First-principles data

Calculations on the Si-H bond of Si(SiH3)2(OH)-H, a cluster model of Si, cleaved in water by OH⁻ with N(CH3)4⁺ (1 M pre-complexed etchant, +3 explicit H2O, associative route, alternative to the lowest route found) with ωB97M-V/C-PCM//B3LYP-D4 (remark: this method missed its lab check) yield an effective activation Gibbs energy at 25 °C (maximum rise above the lowest preceding minimum, reactants included) of 55.9 kJ mol⁻¹. Calculations on aqueous Si–N bond hydrolysis in the silicon nitride model cluster Si(NHSiH3)3-NH2 with assistance from H2PO4⁻ (with 3 extra explicit water molecules and 1 M etchant, via an associative route) with ωB97M-V/C-PCM//B3LYP-D4 (remark: this method missed its lab check; another of the molecules may react from a side branch more easily; ωB97M-V's Si-N barriers are far below those from measured etch rates) yield an effective activation Gibbs energy at 25 °C (maximum rise above the lowest preceding minimum, reactants included) of 52.9 kJ mol⁻¹. With r2SCAN-D4/SMD//B3LYP-D4, we obtain for the aqueous-phase hydrolysis of the Si-O linkage by H3O⁺ in the SiF3-OSi(OH)3 cluster representing SiO2 (with 4 extra explicit water molecules and 1 M etchant, via an associative route) (remark: this method missed its lab check; probably too high, as the hydronium must stay beside the bond) an effective activation Gibbs energy at 25 °C (maximum rise above the lowest preceding minimum, reactants included) of 45.1 kJ mol⁻¹ and a log10(k_Eyring/s⁻¹) per bond at 25 °C with 1 mol/L etchant of 4.9. Calculations on the combined attack of H3PO4 and H3O⁺ on a Si(OH)F2-OSiH3 cluster representing SiO2 with Si–O bond rupture in aqueous medium (associative route in 1 M pre-associated etchant with 3 extra explicit solvent waters) with LC-ωPBE-D3(BJ)/SMD//B3LYP-D4 (remark: this method missed its lab check) yield an effective activation Gibbs energy at 25 °C (maximum rise above the lowest preceding minimum, reactants included) of 64.9 kJ mol⁻¹ and a lg(k/s⁻¹) per bond from Eyring theory at 25 °C and c(preassociated etchant) = 1 mol/L of 1.4. Calculations on aqueous F⁻/NH4⁺ cleavage of the Ge–Ge bond in GeH(OH)2–GeH3, a cluster model for germanium (1 M pre-complexed etchant, +3 explicit H2O, associative route, alternative to the lowest route found) with ωB97M-V/C-PCM//B3LYP-D4 (remark: this method missed its lab check; ωB97M-V's barriers for Ge and SiGe are far above those from measured etch rates) yield an effective activation Gibbs energy at 25 °C (maximum rise above the lowest preceding minimum, reactants included) of 114.4 kJ mol⁻¹. Calculations on NH4⁺-assisted hydrolysis of the Si-O bond in Si(OSiH3)3-OH, a cluster model of SiO2, in aqueous solution (3 added explicit waters, c(etchant) = 1 mol/L, associative path instead of the lowest path located) with PBE0-D3(BJ)/SMD//B3LYP-D4 (remark: this method missed its lab check) yield an effective activation Gibbs energy at 25 °C (maximum rise above the lowest preceding minimum, reactants included) of 91.0 kJ mol⁻¹. With PBE0-D3(BJ)/SMD//B3LYP-D4, we obtain for the aqueous oxidation of the Si-P bond of SiH2(OH)-PH2 (a cluster model of phosphorus-doped silicon) by ClO⁻ (microsolvated by 3 additional waters, etchant at 1 mol L⁻¹, alternative to the lowest-energy path found, oxidation in a single step) (remark: this method missed its lab check; only the oxidant's O transfer was searched, and its Cl transfer may be much faster) an effective activation Gibbs energy at 25 °C (maximum rise above the lowest preceding minimum, reactants included) of 45.8 kJ mol⁻¹. Calculations on the combined attack of HF and H3O⁺ on a Sc(OH)2(H2O)-NHSc(OH)2(H2O) cluster representing ScN with Sc–N bond rupture in aqueous medium (extra explicit H2O: 3, etchant: 1 mol/L, preassociated, pathway: metal binds incoming ligand first) with ωB97M-V/C-PCM//B3LYP-D4 (remark: this method missed its lab check; the metal has fewer neighbors than in many solids, so may react far more easily than its film; the metal may hold too few waters; ωB97M-V's barriers on metals are below measured ones; forms with a further bridge, which can be much lower, were left out) yield an effective activation Gibbs energy at 25 °C (maximum rise above the lowest preceding minimum, reactants included) of 57.8 kJ mol⁻¹ and a lg(k/s⁻¹) per bond from Eyring theory at 25 °C and c(preassociated etchant) = 1 mol/L of 2.7. Calculations on the silicon nitride wet-etch step in which water, aided by H3PO4, cleaves the Si–N bond of Si(NH2)2-NH in the ring cluster model Si(NH2)2NH(SiH2NH)3 in aqueous solution (with 3 extra explicit water molecules and 1 M etchant, via an associative route) with ωB97M-V/C-PCM//B3LYP-D4 (remark: this method missed its lab check; probably overstates the barrier, as another protonated group would leave first; another path, with a much lower barrier, may be taken instead; ωB97M-V's Si-N barriers are far below those from measured etch rates) yield an effective activation Gibbs energy at 25 °C (maximum rise above the lowest preceding minimum, reactants included) of 53.3 kJ mol⁻¹ and a log10(k_Eyring/s⁻¹) per bond at 25 °C with 1 mol/L etchant of 3.5.